NbAu7 (#225) by PET-OMat-S (machine-learned potential) -> B_0 144 GPa